First-principles data

According to r2SCAN, Mo1 N6 Ti5 (No. 164) has a theoretical VBM–CBM gap of 0.00 eV.